Calculated properties

the reaction CH2CH2I* → CH2CHI* + H* on Ir(111) by rev-vdW-DF2 → C-H distance in the transition state (breaking bond) 1.86 Å, magnitude of the transition state's imaginary frequency (rigid slab) 529 cm-1, net Bader charge on the adsorbate in the transition state 0.17 e, zero-point correction to the forward barrier -0.19 eV
gaseous Y(SiH3)Cl2, name: dichloro(silyl)yttrium by ωB97M-V without VV10//ωB97X-D3(BJ) (remark: not checked against measurements) → mean static electronic polarizability 15.6 Å³
gas-phase DEA pathway of CF₃COOH with CF₃⁻ as the ionic fragment and HOCO as the neutral fragment, parent molecule: trifluoroacetic acid by PBE0-D3(BJ)//ωB97X-D3(BJ) (remark: not checked against measurements) → thermochemical threshold energy at 0 K 2.21 eV
tetragonal polymorph of ZrO₂ (P42/nmc), lattice-matched to the polar phase's (001) plane under 0% biaxial strain, in its own preferred orientation by energy by HSE06 on r²SCAN+rVV10 geometries (remark: the same calculation in r2SCAN+rVV10 missed its lab check) → energy relative to the polar Pca21 film 37.0 meV per formula unit
aqueous cleavage of the Si-Cl bond of Si(OSiH3)(OH)2-Cl (a cluster model of SiO2 with leftover Cl) by water (helped by HF), 3 extra explicit H2O, [etchant] = 1 M, associative pathway by PBE0-D3(BJ)/SMD//B3LYP-D4 (remark: this method missed its lab check) → Gibbs energy barrier at 25 °C (largest rise from the reactants or any minimum reached first) 50.4 kJ/mol, log10 of the Eyring rate per bond in s⁻¹ (25 °C, 1 mol/L of etchant) 4.0
Si dangling bond (Si₂Ge back-bonds) near the interface of SiO₂ with Si₀.₅Ge₀.₅(001) strained to the Si lattice, 0.8 Å into the Si0.5Ge0.5 from interface 2, total charge 0, reaction: Si• + H2 → Si-H + H by HSE (remark: one path at one site in one model; the released atom ends up bonded, not free; this method missed its lab check) → energy of the initial state relative to the neutral dangling bond alone and H2 in the gas 0.31 eV, energy of the transition state relative to the neutral dangling bond alone and H2 in the gas 1.36 eV, reaction energy from separated reactants to separated products 1.16 eV
CH₃CC* + O* → CH₂CC* + OH* step on the (110) surface of W by rev-vdW-DF2 (remark: this method missed its lab check) → activation barrier from the separately adsorbed reactants 1.72 eV
gas-phase ion-pair formation e⁻ + CuCp(C2Me2) → CuCp⁻ + MeC≡CMe⁺ + e⁻, C2Me2: 2-butyne by r²SCAN-D4//ωB97X-D3(BJ) (remark: not checked against measurements; a structure keeps a stray imaginary mode) → thermochemical threshold energy at 0 K 10.06 eV
reactant complex of the gas-phase oxidative addition Mo(CH2CHCH2)Cp(CO) + SiH4 → MoH(CH2CHCH2)(SiH3)Cp(CO), total electron spin 0 by r²SCAN-D4//ωB97X-D3(BJ) (remark: not checked against measurements) → enthalpy at 298 K relative to the separated reactants -3.2 kJ/mol
Ir₂Si (Pnma), crystal structure from r2SCAN, cell edges b, a, c in order of increasing length by HSE → product ρλ of resistivity and mean free path (constant mean free path, along a) 16.2 ×10⁻¹⁶ Ω m², product ρλ of resistivity and mean free path (constant mean free path, along b) 15.9 ×10⁻¹⁶ Ω m², product ρλ of resistivity and mean free path (constant mean free path, along c) 28.3 ×10⁻¹⁶ Ω m², product ρλ of resistivity and mean free path (constant mean free path, from the conductivity's mean over directions) 18.7 ×10⁻¹⁶ Ω m²
WC (P-6m2), freestanding 0.71 nm thick membrane with (0001) surface orientation, made, conduction along [11-20] at 300 K, 5 layers of atoms, each face ending in tungsten by r²SCAN (remark: not checked against measurements) → ballistic conductance per width 4.74 G₀/nm, ballistic conductance per cross-sectional area 0.517 ×10¹⁵ S/m², ratio to the bulk's ballistic conductance per area 1.96, ratio to the bulk's conductivity (at the same constant relaxation time) 1.75
hcp Co (P6₃/mmc), Ag on a lattice site by GGA-PBEsol (remark: the same calculation in RPBE missed its lab check) → relaxation volume 6.3 Å³, slope of the formation energy with tensile biaxial strain in the (001) plane -142 meV/%, slope of the formation energy with tensile strain under uniaxial stress along [100] -42 meV/%